We ran DD-r2SCAN + one-dimensional multiphonon theory with HSE06 coupling on a Ga-on-N antisite defect in Ga1 N1 (net spin 0 μB at charge +4 and 1 μB at charge +3) (remark: one charge is never the lowest (negative U); from an extrapolated curve; other routes probably dominate; such values missed their lab check badly, and real capture can be far faster) and found that its σn (direct multiphonon, 300 K, q = +4) is 9.1e-24 cm². We ran HSE06 + one-dimensional multiphonon theory on Mo at the Hf position in monoclinic HfO2 (net spin 0 μB at charge +2 and 1 μB at charge +1) (remark: the host also self-traps holes; other routes probably dominate; depends on where the coupling is taken; such values missed their lab check badly, and real capture can be far faster) and found that its hole capture cross section by direct multiphonon emission at 300 K for the defect in charge state +1 is 6.2e-23 cm², its hole capture cross section by direct multiphonon emission at 150 K for the defect in charge state +1 is 3.2e-24 cm², its hole capture cross section by direct multiphonon emission at 450 K for the defect in charge state +1 is 4.5e-22 cm², its hole trapping coefficient at 300 K via direct multiphonon emission, trap charge state +1 prior to capture is 4.1e-16 cm³/s and its activation energy of the hole capture cross section near 300 K for charge state +1 is 0.12 eV.